Crystal; System; Functional; Remark; Result
Si0.5Ge0.5(100)(2×1) with one H on each dimer atom and 0.8 HF per nm² adsorbed onto it; reaction HF(g) → HF(surface, split or whole), 1.23 nm² cell; rev-vdW-DF2//r2SCAN+rVV10; "r2SCAN+rVV10 missed its lab check on metals; a rebuilt layer, which a real surface needn't reach; one random arrangement of the alloy"; mean energy of reaction for building up this coverage from zero -1.08 eV
initially bare Al(110), after adsorbing 2.2 Br per nm²; reaction 1/2 Br2(g) → Br(surface), 0.90 nm² cell; r2SCAN+rVV10; this method missed its lab check; "mean energy of reaction for building up this coverage from zero -2.19 eV; avg. reaction energy, initial coverage 1.1 nm⁻², final coverage as stated -2.18 eV"
rearranged form of bare β-Ga2O3(010), after replacing 2.9 O per nm² by S; reaction O(surface) + 1/2 S2(g) → S(surface) + 1/2 O2(g), 1.37 nm² cell; r2SCAN+rVV10; not checked against measurements; mean energy of reaction for building up this coverage from zero 0.43 eV
Mo(100) surface carrying 20.2 adsorbed chlorine atoms per nm², with no termination before adsorption; reaction HCl(g) → Cl(surface) + 1/2 H2(g), 0.79 nm² cell; r2SCAN+rVV10; "this method missed its lab check; a rebuilt layer, which a real surface needn't reach; r2SCAN+rVV10's magnetism here may be an artefact"; mean energy of reaction for building up this coverage from zero -1.05 eV
GaN(0001) with 75% of the surface Ga atoms terminated by OH and 25% by H2O, after replacement of 8.6 OH/nm² with Cl; reaction OH(surface) + 1/2 Cl2(g) → Cl(surface) + 1/2 O2(g) + 1/2 H2(g), 1.05 nm² cell; rev-vdW-DF2//r2SCAN+rVV10; "not checked against measurements; a rebuilt layer, which a real surface needn't reach; the polar slab has an unscreened field; the starting surface has a lower form"; mean energy of reaction for building up this coverage from zero 1.32 eV
initially bare amorphous Al2O3, after replacing 2.7 O per nm² by 2 F each; reaction O(surface) + 2 HF(g) → 2 F(surface) + H2O(g), 1.11 nm² cell; RPA@PBEsol//r2SCAN+rVV10; "not checked against measurements; a rebuilt layer, which a real surface needn't reach; one patch of a glass that a learned potential made; the slab may be too thin"; mean energy of reaction for building up this coverage from zero -2.35 eV
initially unpassivated, dimerized diamond (100) in the symmetric (2×1) structure, after adsorbing 4.0 fluorine atoms per nm²; reaction F(g) → F(surface), 1.01 nm² cell; RPBE//r2SCAN+rVV10; "r2SCAN+rVV10 missed its lab check on metals; r2SCAN+rVV10's magnetism here may be an artefact"; mean energy of reaction for building up this coverage from zero -4.47 eV
initially bare Si(100), with buckled dimers (p(2×2)), after adsorbing 5.1 H per nm²; reaction 1/2 H2(g) → H(surface), 1.18 nm² cell; r2SCAN+rVV10; this method missed its lab check on metals; "mean energy of reaction for building up this coverage from zero -1.07 eV; avg. reaction energy, initial coverage 3.4 nm⁻², final coverage as stated -1.08 eV"
initially bare AlN(10-10), after adsorbing 4.3 H per nm²; reaction 1/2 H2(g) → H(surface), 0.93 nm² cell; r2SCAN+rVV10; not checked against measurements; "mean energy of reaction for building up this coverage from zero -0.94 eV; avg. reaction energy, initial coverage 2.2 nm⁻², final coverage as stated -1.04 eV"
initially bare amorphous InGaZnO4, after replacing 1.7 O per nm² by 2 Cl each; reaction O(surface) + 2 HCl(g) → 2 Cl(surface) + H2O(g), 1.16 nm² cell; rev-vdW-DF2//r2SCAN+rVV10; "not checked against measurements; one patch of a glass that a learned potential made"; "mean energy of reaction for building up this coverage from zero -2.53 eV; avg. reaction energy, initial coverage 0.9 nm⁻², final coverage as stated -2.38 eV"
Cu(111) surface carrying 13.7 adsorbed oxygen atoms per nm², with no termination before adsorption; reaction 1/2 O2(g) → O(surface), 0.66 nm² cell; RPBE//r2SCAN+rVV10; "r2SCAN+rVV10 missed its lab check; a rebuilt layer, which a real surface needn't reach"; "mean energy of reaction for building up this coverage from zero -0.98 eV; avg. reaction energy, initial coverage 9.1 nm⁻², final coverage as stated -0.68 eV"
initially unpassivated, dimerized germanium (100) in the buckled p(2×2) structure, after adsorbing 18.8 oxygen atoms per nm²; reaction 1/2 O2(g) → O(surface), 1.28 nm² cell; r2SCAN+rVV10; "this method missed its lab check on metals; a rebuilt layer, which a real surface needn't reach"; "mean energy of reaction for building up this coverage from zero -2.74 eV; avg. reaction energy, initial coverage 12.5 nm⁻², final coverage as stated -2.65 eV"
Ru(0001)-(2×2)-O (0.25 ML, hcp sites) after adsorption of 4.0 Cl/nm²; reaction Cl(g) → Cl(surface), 1.01 nm² cell; r2SCAN+rVV10; "this method missed its lab check; a rebuilt layer, which a real surface needn't reach"; mean energy of reaction for building up this coverage from zero -3.68 eV
Ni(111) surface carrying 6.4 adsorbed hydrogen atoms per nm², with no termination before adsorption; reaction 1/2 H2(g) → H(surface), 0.62 nm² cell; RPBE//r2SCAN+rVV10; "r2SCAN+rVV10 missed its lab check; its electronic state is in doubt"; "mean energy of reaction for building up this coverage from zero -0.37 eV; avg. reaction energy, initial coverage 4.8 nm⁻², final coverage as stated -0.40 eV"
initially clean NiAl(110) after adsorption of 17.3 O atoms per nm²; reaction H2O(g) → O(surface) + H2(g), 0.92 nm² cell; rev-vdW-DF2//r2SCAN+rVV10; "r2SCAN+rVV10 missed its lab check; a rebuilt layer, which a real surface needn't reach; r2SCAN+rVV10's magnetism here may be an artefact"; mean energy of reaction for building up this coverage from zero -1.64 eV
initially bare α-MoO3(010), after adsorbing 3.1 HF per nm²; reaction HF(g) → HF(surface, split or whole), 1.29 nm² cell; (RPA+rSE)@PBEsol//r2SCAN+rVV10; "not checked against measurements; rSE may overbind here; the slab may be too thin"; mean energy of reaction for building up this coverage from zero -0.41 eV
(101)-oriented anatase-phase TiO2 with HCl adsorbed on its previously bare surface at an areal density of 5.2 nm⁻²; reaction HCl(g) → HCl(surface, split or whole), 1.16 nm² cell; r2SCAN+rVV10; not checked against measurements; "mean energy of reaction for building up this coverage from zero -1.28 eV; avg. reaction energy, initial coverage 3.4 nm⁻², final coverage as stated -1.38 eV"
NH2/NH-terminated a-Si3N4 after NH2 → Br exchange at 2.6 sites/nm² (rearranged structure); reaction NH2(surface) + 1/2 Br2(g) → Br(surface) + 1/2 N2(g) + H2(g), 1.16 nm² cell; r2SCAN+rVV10; "not checked against measurements; its edge-sharing tetrahedra may be unusually reactive; one patch of a glass that a learned potential made"; mean energy of reaction for building up this coverage from zero 0.11 eV
rearranged form of amorphous HfO2 with F, after replacing 2.5 O per nm² by 2 F each; reaction O(surface) + F2(g) → 2 F(surface) + 1/2 O2(g), 1.20 nm² cell; RPBE//r2SCAN+rVV10; "not checked against measurements; a rebuilt layer, which a real surface needn't reach; one patch of a glass that a learned potential made; the slab may be too thin"; mean energy of reaction for building up this coverage from zero -4.34 eV
initially bare Rh(100), after adsorbing 27.9 O per nm²; reaction 1/2 O2(g) → O(surface), 1.15 nm² cell; r2SCAN+rVV10; "this method missed its lab check; a rebuilt layer, which a real surface needn't reach; its electronic state is in doubt"; "mean energy of reaction for building up this coverage from zero -1.59 eV; avg. reaction energy, initial coverage 20.9 nm⁻², final coverage as stated -1.62 eV"
initially bare TiN(100) with 11.2 N per nm² removed and 2 O put in place of each; reaction N(surface) + O2(g) → 2 O(surface) + 1/2 N2(g), 0.71 nm² cell; RPBE//r2SCAN+rVV10; "not checked against measurements; a rebuilt layer, which a real surface needn't reach"; mean energy of reaction for building up this coverage from zero -5.79 eV
Pt(111) surface carrying 5.0 adsorbed oxygen atoms per nm², with no termination before adsorption; reaction H2O(g) → O(surface) + H2(g), 0.80 nm² cell; rev-vdW-DF2//r2SCAN+rVV10; "r2SCAN+rVV10 missed its lab check; r2SCAN+rVV10's magnetism here may be an artefact"; mean energy of reaction for building up this coverage from zero 1.29 eV
initially bare wurtzite ZnO(10-10) with 0.7 × 10¹⁴ O cm⁻² each replaced by 2 F; reaction O(surface) + 2 HF(g) → 2 F(surface) + H2O(g), 1.34 nm² cell; rev-vdW-DF2//r2SCAN+rVV10; not checked against measurements; mean energy of reaction for building up this coverage from zero -1.46 eV
initially bare MgO(100) with 5.7 O per nm² removed and 2 F put in place of each; reaction O(surface) + F2(g) → 2 F(surface) + 1/2 O2(g), 1.41 nm² cell; RPBE//r2SCAN+rVV10; "not checked against measurements; a rebuilt layer, which a real surface needn't reach"; mean energy of reaction for building up this coverage from zero -4.99 eV